DFT results

diamond (C), hydrogen in an interstitial position by r²SCAN with HSE06 band edges -> zero phonon line (electron capture at charge +1) 3.76 eV, relaxation energy (electron capture at charge +1) 2.10 eV, mean phonon energy (electron capture at charge +1) 104 meV, lower bound on the Huang Rhys factor (electron capture at charge +1) 20.2, classical barrier to nonradiative capture (electron capture at charge +1) 0.33 eV, emission peak if radiative (electron capture at charge +1) 1.66 eV
CaAl4O7 in C2/c, interstitial O by r²SCAN with HSE06 band edges (remark: further charges may be stable) -> zero phonon line (electron capture at charge -1) 2.92 eV, relaxation energy (electron capture at charge -1) 2.62 eV, mean phonon energy (electron capture at charge -1) 64 meV, classical barrier to nonradiative capture (electron capture at charge -1) 0.01 eV
kyanite (Al2SiO5), aluminum-on-silicon antisite defect, site 2i at 0.31 0.29 0.67 by DD-RSH-CAM (remark: further charges may be stable) -> zero phonon line (electron capture at charge 0) 7.20 eV, relaxation energy (electron capture at charge 0) 1.84 eV, mean phonon energy (electron capture at charge 0) 76 meV, lower bound on the Huang Rhys factor (electron capture at charge 0) 24.2, classical barrier to nonradiative capture (electron capture at charge 0) 3.90 eV, emission peak if radiative (electron capture at charge 0) 5.36 eV
Sr2GaTaO6 in I4/m, chromium replacing tantalum by r²SCAN with HSE06 band edges -> zero phonon line (electron capture at charge -1) 3.04 eV, relaxation energy (electron capture at charge -1) 0.95 eV, mean phonon energy (electron capture at charge -1) 80 meV, lower bound on the Huang Rhys factor (electron capture at charge -1) 11.8, classical barrier to nonradiative capture (electron capture at charge -1) 1.15 eV, emission peak if radiative (electron capture at charge -1) 2.09 eV